Calculated properties

With PBEsol ΔSCF on r2SCAN+rVV10 geometries, we obtain for a surface As atom (bonded to 3 Ga, and to Al of the adsorbate; 0.2 Å below the adsorbate-free surface's top heavy atom) beside intact adsorbed AlMe2Cl on bare, unpassivated (110) GaAs (coverage 0.74 per nm²) (remark: its lab check passed, but had no case like this; its calibration, in a metal, may not carry over) an As 3d5/2 core ionization energy (relative to the vacuum level of the surface with no adsorbate, calibrated using one experimental peak) of 45.92 eV.